| compound | system | functional | remark | result |
|---|---|---|---|---|
| uncovered (0001) face of ruthenium | surface Ru atom (bonded to 9 Ru, and to S of the adsorbate; level with the adsorbate-free surface's top heavy atom; one of 3 alike) beside reacted COS (split into CO (on Ru) and S (on Ru)), adsorbate coverage of 0.99 per nm² | RPBE ΔSCF on r2SCAN+rVV10 geometries | its lab check passed, but had no case like this; other products may be lower | Ru 3d5/2 binding energy (referenced to the Fermi level, calibrated to one measured line) 279.75 eV; XPS chemical shift of Ru 3d5/2 from the substrate component -0.25 eV |
| bare RuAl(110) surface | surface Ru atom (bonded to H, 6 Al and 4 Ru, and to C of the adsorbate; 0.1 Å above the adsorbate-free surface's top heavy atom) beside reacted SiMe3F (split into C2H6FSi (on Ru) and CH3 (on Ru)), adsorbate coverage of 1.00 per nm² | PBEsol ΔSCF on r2SCAN+rVV10 geometries | its lab check passed, but had no case like this; its calibration, in a metal, may not carry over; other products may be lower | Ru 3d5/2 binding energy (referenced to the Fermi level, calibrated to one measured line) 278.85 eV |